Simulation summary

compound; system; method; remark; initial-state chemical shift of the Zn 1s binding energy from its mean in the defect-free film [eV]; initial-state Zn 1s core-level binding energy shift relative to the same atom in the defect-free structure [eV]
a-InGaZnO₄ (low density, 5.24 g/cc); "Zn atom (bonded to 4 O; 2.35 Å from the defect) at interstitial H (charge +1; as a hydroxyl; nearest metals Zn at 2.4 Å, Zn at 2.4 Å, In at 2.7 Å, In at 2.7 Å and In at 2.7 Å)"; r2SCAN meta-GGA; "not checked against measurements; a learned potential made the glass; without the cell's charged background, about 0.2 eV higher per unit of positive charge; with the core hole its sign may differ"; 0.21; 0.36
amorphous mixed oxide of indium, gallium and zinc in the atomic proportions 5:1:6; "Zn atom (bonded to 5 O; 3.89 Å from the defect) at an O vacancy holding two H (charge +2; as one H on metal and a hydroxyl; the missing O was bonded to 2 In and 1 Ga; nearest metals Ga at 1.7 Å, In at 2.1 Å, Zn at 3.2 Å, In at 3.3 Å and Zn at 3.4 Å)"; r2SCAN meta-GGA; "not checked against measurements; a learned potential made the glass; without the cell's charged background, about 0.2 eV higher per unit of positive charge; with the core hole its sign may differ"; 0.03; 0.20
amorphous mixed oxide of indium, gallium and zinc in the atomic proportions 1:3:6; "Zn atom (bonded to 4 O; 3.75 Å from the defect) at an O vacancy holding one H (charge -1; as H on metal; the missing O was bonded to 1 Ga and 3 Zn; nearest metals Zn at 1.4 Å, Zn at 1.4 Å, Zn at 1.6 Å, Zn at 3.4 Å and Zn at 3.4 Å)"; r2SCAN meta-GGA; "not checked against measurements; a learned potential made the glass; metals trap two of the electrons, and in HSE06 such forms are almost never as stable as charge +1; without the cell's charged background, about 0.2 eV higher per unit of positive charge; with the core hole its sign may differ"; 0.26; 0.13